Ca2PdGe2 (space group C2/m, No. 12) was studied in DFT (r2SCAN), where its C44 equals 42.2 GPa, its C55 equals 41.1 GPa, its C66 equals 40.3 GPa, its C15 equals -4.7 GPa, its C25 equals 9.5 GPa and its C35 equals 2.6 GPa.
YSc4Pd5 (space group P4/mmm, No. 123) was studied in DFT (r2SCAN), where its C11 equals 168 GPa, its C12 equals 92.2 GPa, its C13 equals 84.0 GPa, its C33 equals 187 GPa, its C44 equals 37.9 GPa and its C66 equals 41.2 GPa.
Within r2SCAN+U, MgNiRhO4 (space group Imma, No. 74) is found to have a C44 of 73.8 GPa, a C55 of 75.0 GPa and a C66 of 33.4 GPa.
Sc2Co2Ge (space group C2/c, No. 15) was studied in DFT (r2SCAN), where its C46 equals 6.5 GPa.
Within DFT (r2SCAN), Y4SiSeS2 (space group P2/m, No. 10) is found to have a C46 of 21.2 GPa.
CuMnIrO6 (space group C2/c, No. 15) was studied in r2SCAN+U, where its C46 equals 28.7 GPa.
Within r2SCAN+rVV10, C11H11NOS2 (space group P-1, No. 2) is found to have a C24 of -1.6 GPa, a C25 of -1.2 GPa, a C26 of -1.4 GPa, a C34 of -2.6 GPa, a C35 of -1.3 GPa and a C36 of 0.9 GPa.
Mn3Ni7Ge2 (space group I4/mmm, No. 139) was studied in DFT (r2SCAN), where its C11 equals 248 GPa, its C12 equals 119 GPa, its C13 equals 154 GPa, its C33 equals 219 GPa, its C44 equals 111 GPa and its C66 equals 100 GPa.
Ca2MgPd2 (space group Immm, No. 71) was studied in DFT (r2SCAN), where its C11 equals 97.2 GPa, its C12 equals 51.2 GPa, its C13 equals 42.5 GPa, its C22 equals 107 GPa, its C23 equals 29.8 GPa and its C33 equals 83.5 GPa.
Ba3Mg2Bi4 (space group C2/m) was studied in r2SCAN+rVV10, where its C44 equals 24.9 GPa, its C55 equals 22.1 GPa, its C66 equals 18.0 GPa, its C15 equals 4.4 GPa, its C25 equals -1.9 GPa and its C35 equals 2.8 GPa.
Within DFT (r2SCAN), Sr3Zn8In3 (space group Immm, No. 71) is found to have a C44 of 33.6 GPa, a C55 of 23.2 GPa and a C66 of 36.4 GPa.
Within DFT (r2SCAN), Sc3Ga5 (space group Pnma, No. 62) is found to have a C44 of 49.9 GPa, a C55 of 39.8 GPa and a C66 of 38.4 GPa.